{"compound": "an O vacancy with added 2 H near the interface of amorphous Al2O3 on amorphous InGa3Zn2O8", "system": "1.2 Å into the amorphous Al2O3 from interface 1", "method": "r2SCAN meta-GGA", "remark": "one site in one model; a nearby site is lower; a lower state of another sort isn't counted; includes a wider rearrangement of the stack; a lower structure may be missing; the passivant doesn't stay bonded at the defect; its depth differs with its charge; not checked against measurements", "energy gained by binding 2 separate interstitial H atoms from 4.1 Å into a-Al2O3 (positive if bound), E_F at the top of the a-InGa3Zn2O8 valence band [eV]": -0.13, "dissociation energy into 2 separate interstitial H atoms 4.1 Å into amorphous Al2O3 (positive if bound), Fermi level at midgap in amorphous InGa3Zn2O8 [eV]": -0.13}